Simulation summary

r2SCAN+rVV10 gives a surface Zn atom (bonded to H and 2 O; 0.3 Å above the adsorbate-free surface's top heavy atom) beside reacted Si2H6 (split into H4Si2 (on O and Zn) and 2 × H (on Zn)) on bare wurtzite ZnO(10-10) (coverage 0.75 per nm²) (remark: other products may be lower) a bond distance R(Zn–H) of 1.53 Å, a distance from Zn to its nearest bonded O neighbour of 1.98 Å and a largest bond length d(Zn–O) of 1.99 Å.